Simulation summary

Within mBEEF, the TiPtPdAu(100) surface in I-4m2 (7.9 Å thick film) is found to have a mean density of states in a window of roughly ±0.2 eV centred on EF of 0.896 states/eV per atom.
Within DFT (r2SCAN), Re substituting for Mn (Re_Mn) in Heusler MnFe2Si (substituted fraction x = 1/8) is found to have a mean density of states in a window of roughly ±0.4 eV centred on EF of 0.686 states/eV per atom, a spin polarization near EF of 87.90 %, a total spin moment ms of the cell of 24 μ_B and a maximum site-projected spin moment of 2.906 μ_B.
Within hybrid DFT (HSE06), the Nb6Cu7(10-11) surface in R-3m (8.4 Å thick film) (remark: doubtful: it includes the strain energy of another functional's geometry) is found to have a γ_surf of 2.2 J/m^2.
ordered Zn0.5Cd0.5SnSb2 in I-4 was studied in PET-MAD-S 1.6 (machine-learned potential), where its K0 equals 42 GPa.
Within hybrid DFT (HSE06), a neutral Nb vacancy (V_Nb) in NbSi in P213 (32-atom host supercell) is found to have a mean density of states in a window of roughly ±0.4 eV centred on EF of 0.416 states/eV per atom.
Br substituting for Se (Br_Se) (site 5 of 5) in ordered Sn0.5Ge0.5S0.125Se0.875 in Pm (substituted fraction x = 1/14) was studied in rVV10, where its calculated largest Eg near the Fermi energy equals 0.525 eV and its calculated E_gap (HOMO-LUMO) equals 0.000 eV.
Within r2SCAN+SOC, Mg2Sc2Ag3 in R-3m is found to have a mean density of states in a window of roughly ±0.2 eV centred on EF of 0.500 states/eV per atom.
Within DFT (PBEsol), the ZrTi2In5(100) surface in I4/mmm (4.3 Å thick film) is found to have a work function of 4.0 eV.
the VCuAl(001) surface in P4/nmm (8.4 Å thick film) was studied in hybrid DFT (HSE06), where its mean density of states in a window of roughly ±0.2 eV centred on EF equals 0.381 states/eV per atom.
Cd substituting for Al (Cd_Al) (12-fold site) in Ir5Al6 in C2/m (substituted fraction x = 1/18) was studied in DFT (r2SCAN), where its cell parameter a equals 7.239 angstrom, its b-axis lattice constant equals 12.80 angstrom, its c lattice constant equals 4.230 angstrom, its average bond length at the dopant site (12 nearest neighbors) equals 2.841 angstrom and its relative change in volume per atom equals 1.312 %.
Within HSE06+D3(BJ), NbW2S5Te in Cm is found to have a calculated VBM–CBM gap of 0.0 eV.
Zr3Ti4N7 in R-3m was studied in HSE03, where its mean density of states in a window of roughly ±0.4 eV centred on EF equals 0.325 states/eV per atom.